First-principles data

r²SCAN run on A15 niobium-germanium (No. 223) (remark: the magnetic order is undecided) finished: total magnetic moment per atom = 0.13 μB per atom